Calculated properties

Calculations on the zinc–vacancy pair (Zn_Ru–V_Ru) in hexagonal close-packed ruthenium (lowest-energy structure on the migration pathway) with PBEsol (remark: a rival form or path lies close; this method missed its lab check) yield a lowest eigenvalue of the elastic dipole tensor (positive for lattice expansion) of -9.3 eV, an intermediate principal elastic dipole component (sign convention: positive = expansive) of -9.3 eV and a maximum eigenvalue of the elastic dipole tensor P_ij (positive = expansive) of -5.4 eV.

Calculations on the bcc Ta(110)/fcc Al(111) interface (stacking from bottom to top, 5:6 coincidence cell, strain ≤ 2.3%, close-packed rows rotated by 19° from one crystal to the next) with RPBE (remark: the same calculation in r2SCAN missed its lab check; an idealized interface) yield a work of adhesion of Al on Ta of 2.98 J/m².

Calculations on the elementary step MoO₂Cl₂* → MoOCl₂* + O* on Si-terminated MoSi₂(112) (tetragonal phase) at an initial O* coverage of 7.3 nm⁻² (periodic surface cell of 1.24 square nanometres) with optB88-vdW//rev-vdW-DF2 (remark: the same calculation in rev-vdW-DF2 missed its lab check on clean surfaces' barriers; the layer has a lower arrangement that the search missed; the surface itself rearranges; may include a further rebuilding of the surface; only an estimate, as no saddle converged; the clean surface's value is doubtful) yield an E_TS(covered) − E_TS(clean), both relative to the gas phase of -0.75 eV.

With r²SCAN+rVV10, we obtain for H₂O₂ on θ = 0.5 ML O (threefold hollows, 2×1) on Mo(110) (associative (non-dissociative) adsorption at 0.89 nm⁻²) (remark: at best metastable, as a reacted form is lower in r2SCAN+rVV10) an adsorbate net charge from Bader analysis of 0.03 e and a ΔWF on adsorption of -0.55 eV.

Calculations on the band of the bend of SiH bonded to three Si (2 modes per cell) at the reacting site before the step Si-H* + HfCl4 → Si-Cl* + HfHCl3 on H-saturated Si(100)-2×1 (two H per dimer, one on each Si) (slab model with a cell area of 1.2 nm²) with rev-vdW-DF2 (remark: not checked against measurements) yield a surface-normal component of the infrared intensity per cell of 0.2 km/mol.

With r²SCAN+rVV10//rev-vdW-DF2, we obtain for CH₃C(CH₂)(CH₃)N adsorbed on the Mo/N-terminated (001) surface of β-Mo₂N (remark: the same calculation in rev-vdW-DF2 missed its lab check) a formation energy (gas-phase references: CH₄, NH₃, H₂) of 2.16 eV.

Calculations on one impact of a neutral 25 eV O atom on clean (111)-oriented copper surface (impact along the surface normal, target point offset 0.1 Å from the highest Cu, initial lateral distances 0.10 Å to top Cu and 1.36 Å to subsurface Cu (2.1 Å deep), substrate temperature 0 K, depths referenced to the highest host atom, positive inward) with r²SCAN molecular dynamics (remark: one trajectory, not a mean) yield a ΔPE at 0.5 fs of 0.35 eV, a ΔPE at 4.1 fs of -1.33 eV, a ΔPE at 7.6 fs of -2.82 eV, a ΔPE at 12.2 fs of 19.91 eV, a ΔPE at 13.5 fs of 10.69 eV and a ΔPE at 19.1 fs of -1.57 eV.

With r²SCAN, we obtain for an ordered alloy with Zn on 1 of 8 Ga sites in GaAs [F-43m] (neutral Ga7ZnAs8 cell of symmetry F-43m, in tension along [111], other stresses relaxed) an elastic strain energy per atom under a tensile strain of 15% of 157.3 meV/atom, an elastic strain energy per atom under a tensile strain of 16.5% of 185.1 meV/atom, an elastic strain energy per atom under a tensile strain of 17.5% of 202.5 meV/atom, an elastic strain energy per atom under a tensile strain of 18.8% of 224.8 meV/atom and an elastic strain energy per atom under a tensile strain of 20% of 242.5 meV/atom.

With PBEsol on rescaled r²SCAN geometries, we obtain for O at a vacancy trap on the Al sublattice of AlCTi₂ [P6₃/mmc] (relative to the defect-free crystal, O adjacent to 3 Ti, H₂O as O source and H₂ as by-product, pure Al as reservoir for the removed Al) (remark: not checked against measurements) a solution energy without ZPE correction of 1.26 eV and a zero-point-corrected dissolution energy (zero-point term from r²SCAN) of 1.04 eV.

Calculations on tBuNH2 adsorbed on bare TiN(100) (coverage 0.86 per nm², intact) with rev-vdW-DF2 (remark: the same calculation in r2SCAN+rVV10 missed its lab check) yield a binding energy to the surface (negative if bound) of -1.07 eV.

With r²SCAN ΔSCF on r²SCAN+rVV10 geometries, we obtain for a C atom (in a molecule with no bond to the surface; bonded to 3 H and C; one of 4 alike) of intact adsorbed SiH3(NiPr2) on amorphous SiO₂ with 4.1 OH groups/nm² (adsorbate coverage of 0.69 per nm²) (remark: not checked against measurements; one small patch, and a learned potential made the glass; the surface is metastable, as it has a lower form; at best metastable, as a reacted form is lower) a chemical shift ΔE_b of the carbon 1s binding energy relative to carbon bonded to 3 hydrogen atoms and to carbon in SiH₃(NiPr₂) vapour of 0.18 eV, a ΔBE_initial-state(C 1s) vs. C bonded to 3 H and C in SiH₃(NiPr₂)(g) of 0.76 eV and a core-hole screening contribution to the C 1s binding energy shift with respect to C bound to 3 H and another C in gaseous SiH₃(NiPr₂) of -0.58 eV.

Calculations on a slab model of the orthorhombic Pca21 ZrO₂ (111) surface (free-standing, 4 cation layers) (polar c axis, OH⁻ groups added to the positive face and H⁺ ions to the negative face, 1 of each per 46 Å² surface cell) with r²SCAN+rVV10 (remark: not checked against measurements) yield a ratio of mid-film to bulk polar displacement along the bulk polar direction of 107 %, a magnitude of the lateral cation–anion polar displacement at the film's mid-thickness of 0.244 Å and a cation off-centering with respect to the anion sublattice in the middle of the film, toward the positive face of 0.190 Å.

Calculations on a P atom (in PH2; bonded to 2 H, and to Si and Ti of the surface) of reacted PH3 (split into PH2 (on Si and Ti) and H (on Si and Ti)) on bare C54-TiSi2(001) (coverage 0.64 per nm²) with PBEsol ΔSCF on r²SCAN+rVV10 geometries (remark: not checked against measurements; the thin slab distorts; the surface is metastable, as it has a lower form; other products may be lower) yield a ΔBE(P 2p3/2) vs. P bonded to 3 H in gas-phase PH₃, after adding the work function Φ of the adsorbate-free surface of -3.36 eV.

With rev-vdW-DF2, we obtain for Ta(NH₃)Cl* → Ta(NH₃)* + Cl* on the N-terminated ε-TaN(101̄1) surface (remark: this method missed its lab check) a reaction barrier measured from the adsorbed reactant of 0.58 eV.

With DD-PBE0 on HSE06 geometries, we obtain for the vacancy–hydrogen complex (V_Si–Hᵢ) in zinc-blende GeSi (an ordered alloy, charge -1, spin 1, about C3v symmetry, nucleus: Si with 4 Ge at 2.40 Å, 6.14 Å from the atom with the most spin, mean of 3 alike) a Voronoi spin population of the atom of 0.012 electrons.

With scalar-relativistic MP2, we obtain for the isolated neutral Co–Ir diatomic system (zero of energy at infinitely separated atoms, lowest electronic state obtained) (remark: not checked against measurements) an interatomic potential at 0.35 Å of 7426.5 eV and an interatomic potential at 0.9 Å of 237.1 eV.